First-principles data

With DFT (PBEsol), we obtain for Mg2Hf5Zr3Zn2 [Imm2] an average distance from Hf to its 12 nearest neighbors of 3.102 angstrom.
Calculations on Hf2Ti2In [#71] with DFT (r2SCAN) yield an average distance from Hf to its 12 nearest neighbors of 3.089 angstrom.